Simulation summary

DD-PBE0 on HSE06 geometries predicts that C_O–Fᵢ in α-quartz O₂Si (charge 0, spin 1/2, about C1 symmetry, nucleus: Si with 3 O at 1.61 Å and 1 C at 1.82 Å, 1.82 Å from the atom with the most spin, mean of 2 alike) has a Voronoi spin population of the atom of 0.018 electrons. DD-PBE0 on HSE06 geometries predicts that Sb_Si–V_Si in diamond cubic Si (charge -2, spin 1/2, about D3d symmetry, nucleus: Si with 3 Si at 2.34 to 2.39 Å and 1 Sb at 2.82 Å, with the most spin, mean of 6 alike) (remark: probably depends on the cell's size; sensitive to the k-mesh) has a Voronoi spin population of the atom of 0.067 electrons. r2SCAN on HSE06 geometries gives the Sb_N defect in β-N₄Si₃ (charge -3, spin 1/2, on the N site with 3 Si at a mean 1.74 Å, about C1 symmetry, nucleus: Si with 3 N at 1.82 to 1.84 Å and 1 Si at 2.40 Å, 3.04 Å from the atom with the most spin) (remark: this charge is never the stable one) a Voronoi spin population of the atom of 0.098 electrons. DD-PBE0 on HSE06 geometries gives N_C–P_C in 4H-CSi (space group #186) (4H polytype, charge +1, spin 1/2, on the hexagonal site of C and the hexagonal site of C, about C1 symmetry, nucleus: Si with 4 C at 1.87 to 1.89 Å, 2.76 Å from the atom with the most spin) (remark: sensitive to the k-mesh) a Voronoi spin population of the atom of 0.045 electrons. r2SCAN on HSE06 geometries gives Si_Hf–V_O in monoclinic HfO₂ (space group #14) (charge +1, spin 1/2, on the O site with 3 Hf at a mean 2.08 Å, about C1 symmetry, nucleus: Hf with 6 O at 2.02 to 2.29 Å, 3.8 Å from the atom with the most spin) (remark: this charge is never the stable one) a Voronoi spin population of the atom of 0.293 electrons.